r²SCAN run on BaMgPt2Si2 (P-3m1) finished: reflection dip wavelength λ_dip = 400 nm, minimum reflectance of the dip = 35 %
r²SCAN run on Bi2GaInAu4 (P2/m) finished: reflection dip wavelength λ_dip = 520 nm, minimum reflectance of the dip = 72 %
r²SCAN run on Mn2ZnSe4 (Fd-3m) finished: reflection dip wavelength λ_dip = 700 nm, minimum reflectance of the dip = 19 %
r²SCAN run on Sn3Au4MgBa2 (P-4m2) finished: reflection dip wavelength λ_dip = 700 nm, minimum reflectance of the dip = 51 %